a free-standing (001) film of 6 cation layers cut from polar orthorhombic (Pca21) Hf0.5Zr0.5O2, polar axis c, Hf and Zr in alternate planes, 1×2 cell, with 2 × (OH⁻ added on the positive face and H⁺ added on the negative face) per 53 Å² cell
functional: r2SCAN+rVV10
remark: the same calculation in HSE06 missed its lab check; sensitive to the arrangement of H; the k-mesh can miss a band edge
E_vac − E_VBM(bulk) at the positive polar surface: 6.79 eV
ionisation energy from the bulk band edge (polarisation's negative face): 5.82 eV

t-ZrO₂ (112) slab in vacuum (P42/nmc, 8 cation layers), indices for (a, b, c) = (3.6, 3.6, 5.2) Å, 1 HF(ads) per 37 Å² on each side
functional: one-shot HSE06 on r2SCAN+rVV10 orbitals and geometries
remark: this method missed its lab check; it may have no barrier to the lower form; sensitive to the arrangement of H; only metastable; the k-mesh can miss a band edge
ionisation potential from the bulk valence band maximum averaged over the two faces: 9.37 eV

suspended 5-cation-layer-thick membrane cut parallel to the (010) plane of polar orthorhombic HfO₂ (Pmn2_1), indices defined for lattice constants 3.4, 5.1, 3.8 Å, nothing adsorbed
functional: r2SCAN+rVV10
remark: not checked against measurements; the k-mesh can miss a band edge
IP (surface with the higher vacuum level): 7.73 eV
surface ionization potential on the side where the vacuum level lies lower: 7.07 eV
electron affinity χ on the side with the higher vacuum level: 3.78 eV
EA (lower-vacuum-level face): 3.12 eV
theoretical energy band gap (counting any surface states): 4.0 eV